According to PET-OMAD-S (machine-learned potential), MgSnSSe (space group R3m) has an elastic stiffness constant C44 of 40.66 GPa. According to MACE-MPA-0 (machine-learned potential), Zn2MnMg3O6 (space group P3m1) (remark: not the ground state) has an elastic stiffness constant C44 of 36.90 GPa. At the PET-OMat-S (machine-learned potential) level, Zn2CdS3 (space group P63mc) shows an elastic stiffness constant C44 of 22.66 GPa. At the PET-OMat-S (machine-learned potential) level, InSc2YN4 (space group I-4m2) shows an elastic stiffness constant C44 of 125.0 GPa, a Poisson's ratio from the Hill-averaged bulk and shear moduli of 0.224, a speed of sound (longitudinal, polycrystalline) of 7.455 km s⁻¹, a transverse elastic wave velocity in the polycrystal of 4.444 km s⁻¹ and a Debye temperature from elastic wave velocities of 626.7 K.